Calculated properties

hexagonal ZnTe (P63mc, hexagonal) | Stillinger-Weber (force field) | ΔE relative to the ZB phase 0.00 meV/atom
hexagonal CdS | PBEsol | ΔE relative to the ZB phase -1.61 meV/atom
GaP (R-3m, rhombohedral) | PBE+D3 (remark: doubtful: it includes the strain energy of another functional's geometry) | ΔE relative to the ZB phase 121.5 meV/atom
InP (P-6m2) | PET-MAD-S 1.6 (machine-learned potential) | ΔE relative to the ZB phase 488.0 meV/atom